Simulation summary

[the bands' velocities (r2SCAN, with PBEsol's spin-orbit correction)] ScZr3Pd4Pt8 [I4/mmm], spin-orbit: if heavy: ω_p (r2SCAN + SOC correction, if any) = 3.17 eV